Formula; Symmetry; System; Method; Result
tetragonal ZrCuAg; I4mm, No. 107; -; r²SCAN; "DOS within ~0.2 eV of EF 0.509 states/eV per atom; average Fermi velocity 2.761 10⁵ m/s; isotropically averaged Drude plasma energy 2.618 eV; ħω_p,ab 2.966 eV; Drude ħω_p (c-axis component) 1.725 eV; (ρλ)_avg over directions 23.86 10⁻¹⁶ Ω m²"
C49 titanium disilicide; Cmcm, No. 63; [001] axis strained uniaxially by +3%; DFT-LDA; "DOS within ~0.2 eV of EF 0.268 states/eV per atom; strain energy Es 10.35 meV atom⁻¹; applied uniaxial stress (σ > 0 for tension) 8.013 GPa"